Simulation summary

crystal & system & theory & remark & d(H_ads–Hf_surf), shortest [angstrom] & net QTAIM (Bader) charge of the adsorbed species [e] \\
\hline
amorphous HfO$_{2}$ with 6.7 OH/nm² & GeH4 adsorbed, supercell area of 1.19 nm² & r2SCAN+rVV10 & one patch of a glass that a learned potential made & 2.61 & 0.01 \\